When a Ga atom (neighbours O at 1.81, 1.86, 1.94 and 2.18 Å; H at 1.68 Å; nearest metal Ga at 2.95 Å; 1.68 Å from the defect) at an O vacancy holding two H (charge +2; as one H on metal and a hydroxyl; the missing O was bonded to 3 Ga; nearest metals Ga at 1.9 Å, Ga at 2.0 Å, Ga at 2.1 Å, Zn at 3.0 Å and Ga at 3.1 Å) in non-crystalline Ga-Zn oxide of metal composition Ga:Zn = 5:1 is calculated with LAK on r²SCAN geometries (remark: such values missed their lab check; a learned potential made the glass), the C_Q(⁷¹Ga) is -26.3 MHz and the electric-field-gradient (EFG) asymmetry η is 0.21.
When a Ga atom (bonded to 5 O; 3.29 Å from the defect) at interstitial H (charge -1; as a hydroxyl; nearest metals Ga at 2.5 Å, Ga at 2.7 Å, Ga at 3.1 Å, Ga at 3.3 Å and Ga at 3.3 Å) in non-crystalline Ga-Zn oxide of metal composition Ga:Zn = 2:1 is calculated with HSE06 on r²SCAN geometries (remark: such values missed their lab check; a learned potential made the glass; metals trap two of the electrons; includes a lasting rearrangement of the glass), the C_Q(⁷¹Ga) is -12.2 MHz.
When a Ga atom (bonded to 4 O; 3.94 Å from the defect) at an O vacancy with one H 3.5 Å away (charge -1; as H on metal; the missing O was bonded to 1 In and 2 Ga; the metals nearest to the vacant site are In at 1.5 Å, Ga at 1.7 Å, In at 2.6 Å, Ga at 2.9 Å and Ga at 3.2 Å) in amorphous 1:2:1 indium-gallium-zinc oxide is calculated with LAK on r²SCAN geometries (remark: such values missed their lab check; a learned potential made the glass; metals trap two of the electrons, and in HSE06 such forms are almost never as stable as charge +1), the C_Q(⁷¹Ga) is 22.1 MHz.
We ran r²SCAN on a Ga atom (bonded to 4 O at 1.82 to 1.90 Å) in amorphous 1:3:2 indium-gallium-zinc oxide (undefected host, quenched structure no. 8) (remark: such values missed their lab check; a learned potential made the glass) and found that its C_Q(⁷¹Ga) is -17.7 MHz and its electric-field-gradient (EFG) asymmetry η is 0.83.